AM05 run on YZrAs in P4/nmm, (100) surface, 6.1 Å film finished: density of states within about 0.2 eV of the Fermi level = 1.211 states/eV per atom
r2SCAN run on Y₆GaTe₅ in C2/m, No. 12, (010) surface plane, 6.4 Å thin film finished: density of states within about 0.2 eV of the Fermi level = 0.526 states/eV per atom
r2SCAN run on PtCu₄, (001)-oriented slab, approx. thickness 7 Å, Fe instead of the outermost Cu finished: density of states within about 0.2 eV of the Fermi level = 0.625 states/eV per atom, spin polarisation near the Fermi level = -57.00 %, largest spin moment on one atom = 3.239 μB
r2SCAN+D3(BJ)-ATM run on Ca₂PtAu in Amm2, No. 38 finished: density of states within about 0.2 eV of the Fermi level = 0.332 states/eV per atom, mean Fermi velocity = 7.088 10⁵ m/s
r2SCAN+D3(BJ) run on TiMoSe₄ in Cm, No. 8 finished: density of states within about 0.2 eV of the Fermi level = 0.545 states/eV per atom
OFR2 run on W₂PtPd₃, (110)-oriented slab, ~9 Å thick, indexed on the ordered crystal's axes finished: density of states within about 0.2 eV of the Fermi level = 0.587 states/eV per atom
PBEsol run on Cr₂Al₃ in P4₁32, No. 213, (001) surface plane, 6.5 Å thin film (remark: doubtful) finished: density of states within about 0.2 eV of the Fermi level = 0.764 states/eV per atom, spin polarisation near the Fermi level = 1.86 %, largest spin moment on one atom = 1.812 μB
r2SCAN run on Ti5Ru4Rh in P4/mmm, (110) surface, 8.6 Å film finished: density of states within about 0.2 eV of the Fermi level = 0.648 states/eV per atom